Computed values

compound & symmetry & case & theory & remark & result \\
\hline
gas-phase dissociative electron attachment e⁻ + GaMe(NCO) → Ga(NCO)⁻ + CH3 & - & - & ωB97M-V//ωB97X-D3(BJ) & not checked against measurements & thermochemical threshold energy at 0 K 0.59 eV \\
gas-phase reaction F2 → 2 F & - & - & r2SCAN+rVV10//PBE0-D3(BJ) & not checked against measurements & reaction enthalpy at 298 K 159.9 kJ/mol \\
O-deficient, Ca-doped monoclinic ZrO2 (P21/c), 3.12% of cation sites holding Ca and 1.56% of O sites empty for charge neutrality & - & film constrained in plane to the (111) net of the polar phase, biaxially strained by +1%, own lowest-energy orientation, alloy modeled by one Zr31CaO63 SQS & r2SCAN+rVV10 & - & effective coordination number of Ca 5.9; mean bond length of Ca 2.275 Å; effective coordination number of Zr 6.6; mean bond length of Zr 2.133 Å; effective coordination number of O 3.3; mean bond length of O 2.131 Å \\
propene adsorbed on bare Cu(111) & - & adsorbed without dissociation, 1.14/nm² & r2SCAN+rVV10 & - & net Bader charge on the adsorbate -0.01 e; work function change on adsorption -0.89 eV \\
monolayer MoS2 with an adsorbed Mn_3 cluster & - & most stable cluster geometry obtained, surface reaction not included & DFT-PBEsol & the same calculation in r2SCAN+rVV10 missed its lab check; rests on an intact structure that is metastable against reacting with the surface; its magnetic state differs between methods & binding energy per atom against isolated adatoms (positive if bound) 1.05 eV; energy to detach one atom as an isolated adatom 1.80 eV; binding energy per atom against free atoms (positive if bound) 2.42 eV \\
MoO(OH)(ads) on β-Mo2N(001) (Mo/N-term.) & - & - & rev-vdW-DF2 & - & net Bader charge on the adsorbate -0.70 e; work function change on adsorption (one adsorbate per 1.08 nm²) -0.16 eV; highest harmonic wavenumber of the adsorbate 3665 cm-1 \\
CSi & P63mc & (9,3) triple Shockley-type stacking fault on the (0001) plane, 6H polytype, Zhdanov notation read towards the Si face & HSE06 on r2SCAN geometries & not checked against measurements & fault energy 15.1 mJ/m² \\
polar orthorhombic (Pca21) Hf0.5Zr0.5O2 with uncompensated vacancies on 1.56% of the O sites & - & (001) film at -2% biaxial strain, one quasi-random Hf16Zr16O63 cell, uniform polarization reversal through the tetragonal structure & HSE06 on r2SCAN+rVV10 geometries & not checked against measurements & switching barrier 57.6 meV per formula unit \\
reaction W(N(CH3)2)* → W(CH3NCH2)* + H* on W(110) & - & - & harmonic transition-state theory on optB88-vdW//rev-vdW-DF2 & the same calculation in rev-vdW-DF2 missed its lab check on barriers & log10 of the forward rate constant in s⁻¹ (200 °C) 7.0; log10 of the forward rate constant in s⁻¹ (300 °C) 8.1; log10 of the forward rate constant in s⁻¹ (400 °C) 8.9; log10 of the backward rate constant in s⁻¹ (300 °C, per site at unit coverages) 2.2 \\
the aqueous cleavage of the Si-O bond of SiH2(OH)-OSiH3 (a cluster model of hydrogen silsesquioxane) by water & - & 3 further explicit waters, in pure water, associative path & ωB97M-V/SMD//B3LYP-D4 & this method missed its lab check & Gibbs energy of the reactant complex relative to the separated reactants (25 °C) 18.1 kJ/mol; Gibbs energy of the intermediate relative to the separated reactants (adduct, 25 °C) 86.4 kJ/mol; Gibbs energy of the product complex relative to the separated reactants (25 °C) 25.0 kJ/mol \\
gas-phase dissociative ionization e⁻ + SeH(iPr) → SeH + iPr⁺ + 2 e⁻ & - & - & ωB97M-V//ωB97X-D3(BJ) & not checked against measurements & thermochemical threshold energy at 0 K 9.76 eV \\
AlZr & Cmcm & migration of a lattice Al atom into a neighboring V_Al site, 2.64 Å hop along (0, -0.14, 0.5) in fractional coordinates & RPBE + a wind-force scattering model & the same calculation in r2SCAN missed its lab check; not relaxed in its magnetic state; its sign is often wrong in transition metals & electron-wind coefficient K, the wind's effective charge times the resistivity (negative if pushed along the electron flow) (current along the jump) -122 μΩ cm \\
RuAl & Pm-3m & free-standing 1.9 nm thick (110) film, 9 atomic layers, with 7.9 F atoms/nm² adsorbed in an ordered layer on the top face, 300 K, current along [001] & PBEsol on rescaled r2SCAN geometries & not checked against measurements & ballistic conductance per width (Fermi level shifted by -0.2 eV) 28.5 G₀/nm; ballistic conductance per width (Fermi level shifted by -0.1 eV) 28.2 G₀/nm; ballistic conductance per width (Fermi level shifted by +0.1 eV) 27.1 G₀/nm; ballistic conductance per width (Fermi level shifted by +0.2 eV) 23.4 G₀/nm \\
gas-phase dissociative ionization e⁻ + BMe(OH)2 → B(OH)2 + CH3⁺ + 2 e⁻ & - & - & ωB97M-V//ωB97X-D3(BJ) & not checked against measurements & thermochemical threshold energy at 0 K 14.30 eV \\
a single Rh adatom on Ta(100) & - & - & r2SCAN+rVV10 & - & energy change on exchange with a surface atom 1.620 eV \\
Br2/a-HfO2 with 6.7 surface OH groups per nm² & - & adsorbed without dissociation, 0.84/nm² & r2SCAN+rVV10 & one small patch, and a learned potential made the glass & shortest bond from adsorbate Br to surface Hf 3.37 Å; shortest hydrogen bond (O-H···Br, from the surface's H to the acceptor) 2.66 Å; largest change in Br-Br bond length on adsorption 0.113 Å \\
inward transport of hydrogen atoms at the (111)-oriented platinum surface & - & hydrogen coverage 2.1 nm⁻², from the most favorable site on the surface to the most favorable one at most 2.15 Å beneath it, neglecting quantum tunneling & rev-vdW-DF2 + harmonic transition-state theory & - & log10 of the rate constant in s⁻¹ (200 °C) 4.1; log10 of the rate constant in s⁻¹ (300 °C) 5.7; log10 of the rate constant in s⁻¹ (400 °C) 6.9 \\
bare TiN(100) & - & tricarbonyl(2,3-dimethylbutadiene)ruthenium adsorbed on a full inhibitor layer of butylphosphonic acid (bound by BuPO3H2 → PC4H10O3* + ½ H2; 5.6 per nm²), less one molecule per cell,, 1.78 nm² cell, gas at 10 Pa & transition-state theory on optB88-vdW//r2SCAN+rVV10 & not checked against measurements; its electronic state is in doubt; with estimated vibrations & log10 of the equilibrium fractional coverage by the intact molecule, ignoring reactions (250 °C) -8.2 \\
isolated neutral P–Bi atom pair & - & lowest electronic state found, unrestricted calculation & scalar-relativistic r2SCAN & - & expectation value of S² (2.2 Å apart) 0.00 \\
RhAl & Pm-3m & randomly placed interstitial H atoms, 2.8 per 100 lattice sites & DFT-PBEsol & - & shortest distance from H to the nearest H 2.12 Å; shortest distance from H to the nearest Al 2.12 Å; shortest distance from H to the nearest Rh 1.64 Å; shortest distance from Al to the nearest Al 2.91 Å; shortest distance from Al to the nearest Rh 2.45 Å; shortest distance from Rh to the nearest Rh 2.84 Å \\
the gas-phase dissociation SbCl5⁻ → SbCl4⁻ + Cl & - & - & ωB97M-V//ωB97X-D3(BJ) & not checked against measurements & dissociation energy at 0 K 1.53 eV \\
hexagonal 2H-MoTe2 (P63/mmc) with Mo sites 3.12% occupied by Nb (4.1×10²⁰ dopants/cm³) & - & bulk layered host at its undoped r2SCAN+rVV10 lattice constants, regularly spaced neutral dopants, without spin-orbit effects & r2SCAN on r2SCAN+rVV10 geometries & the same calculation in HSE06 missed its lab check & calculated change in the band gap (undoped host with as many holes in jellium) 0.004 eV \\
zinc-blende GaP & F-43m & Y on Ga's site, neutral, 1e20 defects/cm³ & r2SCAN + T-matrix and Boltzmann transport & this method missed its lab check & mean phonon-defect scattering rate from the mass change alone (0.5 THz) 0.00070 ns⁻¹; mean phonon-defect scattering rate from the mass change alone (1 THz) 0.013 ns⁻¹; mean phonon-defect scattering rate from the mass change alone (1.5 THz) 0.091 ns⁻¹; mean phonon-defect scattering rate from the mass change alone (2 THz) 0.50 ns⁻¹; mean phonon-defect scattering rate from the mass change alone (3 THz) 7.7 ns⁻¹ \\
gas-phase reaction ZnCl2 + H2S → ZnCl(SH) + HCl & - & - & ωB97M-V//PBE0-D3(BJ) & not checked against measurements; the barrier from the reactants' complex may be much higher & activation enthalpy at 298 K (one step, from separated reactants) 35.0 kJ/mol; Gibbs energy of activation at 298 K and 1 bar (one step, from separated reactants) 72 kJ/mol; Gibbs energy of activation at 500 K and 1 bar (one step, from separated reactants) 97 kJ/mol; Gibbs energy of activation at 700 K and 1 bar (one step, from separated reactants) 122 kJ/mol \\
gaseous Rh(thd) & - & name: (2,2,6,6-tetramethyl-3,5-heptanedionato)rhodium & binary-encounter-Bethe (BEB) theory on Hartree-Fock orbitals with an ωB97M-V threshold & not checked against measurements; Hartree-Fock's electronic state may differ from DFT's; a ground state's spin is unsure; spin-contaminated & total electron-impact ionization cross section at 50 eV 33.1 Å²; total electron-impact ionization cross section at 70 eV 35.6 Å²; total electron-impact ionization cross section at 100 eV 35.1 Å²; total electron-impact ionization cross section at 200 eV 28.5 Å²; total electron-impact ionization cross section at 500 eV 17.0 Å²; total electron-impact ionization cross section at 1000 eV 10.4 Å² \\
amorphous SiO2 after drying, with exposed, strained Si and a free OH coverage of 1.4 per nm² & - & reaction HfCp(NMe2)3 → Hf(C5H5)(NMe2)2* + NMe2* (opening one of the surface's Si-O bonds; HfCp(NMe2)3 = (cyclopentadienyl)tris(dimethylamido)hafnium), A = 1.45 nm², P = 10 Pa & transition-state theory on rev-vdW-DF2//r2SCAN+rVV10 & this method missed its lab check on sticking probabilities; a lower path may exist; an unconfirmed saddle; one patch of a glass that a learned potential made; the slab has a lower form; with estimated vibrations & log10 of the reverse rate constant in s⁻¹ (250 °C) -1.0; log10 of the reaction probability per collision (250 °C) 0.0 \\
dissociation of adsorbed SiH3I into SiH2I* and H* on Si-terminated t-WSi2(112) (tetragonal) & - & - & r2SCAN+rVV10//rev-vdW-DF2 & not checked against measurements & reaction energy (each species adsorbed separately) -1.32 eV \\
the gas-phase dissociation Cu(OH)(dmap)⁻ (rearranged) → Cu(dmap) + OH⁻ & - & dmap: 1-dimethylamino-2-propoxo & ωB97M-V//ωB97X-D3(BJ) & not checked against measurements; the double hybrid and the other functionals disagree & dissociation energy at 0 K 3.36 eV \\
the gas-phase reaction Hf(tBu)(OMe)3 → HfH(OMe)3 + Me2C=CH2 & - & - & transition-state theory on CCSD(T)//PBE0-D3(BJ) & not checked against measurements & log10 of the high-pressure rate constant in s⁻¹ (200 °C) -4.1; log10 of the high-pressure rate constant in s⁻¹ (300 °C) -1.0; log10 of the high-pressure rate constant in s⁻¹ (400 °C) 1.2 \\
gaseous BF2(OH)⁺ & - & doublet, cation of: difluoro(hydroxy)borane & ωB97X-D3(BJ) & - & B-F distance (center to ligand) 1.277 Å; B-O distance 1.526 Å; F-B-F angle 135 degrees; F-B-O angle 112 degrees \\
HfSiO4 in non-crystalline form & - & reaction Hf-O + NH3 → Hf-NH2 + H-O of one molecule with one Hf-O bond, one site selected for a low-lying transition state and product, d(Hf–O) = 1.97 Å, ∠Hf–O–Hf = 107°, attacked Hf with 6 O neighbors, leaving O with 2 Hf & PBE0-D3(BJ) on r2SCAN+rVV10 geometries & not checked against measurements; a learned potential made the glass; other bonds change too; the search is unsure in glasses with a metal & energy of the molecule beside the bond before it reacts (relative to the free gas and the empty glass) -1.76 eV \\
In11Sr3 & Immm & relaxed using the r2SCAN functional, a the shortest axis and c the longest & LAK + Boltzmann transport with a constant mean free path & the same calculation in r2SCAN missed its lab check; a component's sign depends on the scattering that is assumed & ordinary weak-field Hall coefficient at 295 K (negative if electron-like) (field along a) 1.78 ×10⁻¹⁰ m³/C; ordinary weak-field Hall coefficient at 295 K (negative if electron-like) (field along b) 3.75 ×10⁻¹⁰ m³/C; ordinary weak-field Hall coefficient at 295 K (negative if electron-like) (field along c) -2.47 ×10⁻¹⁰ m³/C; ordinary weak-field Hall coefficient at 295 K (negative if electron-like) (averaged over directions) 1.02 ×10⁻¹⁰ m³/C \\